First-principles data

1. Al₆Co (I4/mmm, No. 139): EAM (force field) (remark: without LO-TO splitting) maximum zone-center phonon frequency (no LO-TO splitting) 291 cm^-1